* Si(111) with one H on each top Si atom, etch step (*Si)3SiF + HF(g) → (*Si)2SiF2 + *SiH (HF breaking the Si-Si back bond), in-plane supercell area: 1.15 nm2: RPBE//r²SCAN+rVV10 (remark: not checked against measurements) ΔE_ads before reaction (negative if bound) -0.09 eV, reaction energy ΔEr from the isolated reactants to the product -0.04 eV
* amorphous SiO2 with 4.1 OH per nm², reaction O-H* + SiMe3Cl → O-SiMe2Cl* + CH4 (first ligand exchange), 1.45 nm² cell: ωB97M-V//r²SCAN+rVV10 with a CCSD(T) cluster correction (remark: not checked against measurements; one patch of a glass that a learned potential made) adsorption energy of the reactant before it reacts (negative values mean binding) -0.86 eV, reaction energy with both reactants and products at infinite separation -1.77 eV, E(adsorbed products) − E(separated reactants), before desorption -1.96 eV, desorption energy of the gaseous product 0.19 eV
* Si0.5Ge0.5(100)-(2×1), with one H on each dimer atom, reaction Si-H* + Hf(NEtMe)4 → Si-Hf(NEtMe)3* + HNEtMe (ligand exchange on a hydrogen-ended surface), 1.22 nm² cell: r²SCAN+rVV10 (remark: not checked against measurements; one random arrangement of the alloy) adsorption energy of the reactant before it reacts (negative values mean binding) -0.85 eV, reaction energy with both reactants and products at infinite separation -0.16 eV, ΔE_rxn from the separated reactants to the separated products, at the most favourable site found -0.27 eV, E(adsorbed products) − E(separated reactants), before desorption -0.58 eV, desorption energy of the gaseous product 0.43 eV